Calculated properties

free-standing (111) slab of polar orthorhombic (Pca21) HfO$_2$ with 5 cation layers, c-axis polarization, per 45 Å² cell: 1 extra OH⁻ on the positive side, 1 extra H⁺ on the negative side; r2SCAN+rVV10 (remark: not checked against measurements); separation of cation layers 1 and 2 (layer 1 at the face with positive polarization charge) 2.949 Å; separation of cation layers 2 and 3 (layer 1 at the face with positive polarization charge) 2.932 Å; separation of cation layers 3 and 4 (layer 1 at the face with positive polarization charge) 2.941 Å; separation of cation layers 4 and 5 (layer 1 at the face with positive polarization charge) 2.926 Å